am-SiO2 with a surface concentration of 4.1 Si-CH3 moieties per nm², Al atom (bonded to 3 Cl, and to O of the surface) of intact adsorbed AlCl3, coverage 0.69 per nm² by r²SCAN+rVV10 (remark: one small patch, and a learned potential made the glass) -> shortest bond length Al-Cl 2.11 Å, longest bond length Al-Cl 2.12 Å, bond length Al-O (to the surface) 1.93 Å, height above the adsorbate-free surface's top heavy atom 0.4 Å